DFT results

GGA-PBEsol run on α-cristobalite SiO2(101) slab bearing 4.9 single silanols (≡Si-OH) per square nanometer of surface, band of the O-H stretch of hydrogen-bonded OH bonded to Si (the lower in wavenumber of 2 such; 2 modes per cell) at the reacting site after the step Ge-O-H* + HfCl4 → Ge-O-HfCl3* + HCl (earlier: GeCl4 binds at O-H and loses Cl as HCl, then H2O replaces the grafted group's Cl with OH, releasing HCl (three times)), 1.6 nm² cell (remark: not checked against measurements; the product may have lower forms; rough, from few k-points) finished: infrared intensity (per cell, summed over both in-plane directions) = 3000 km/mol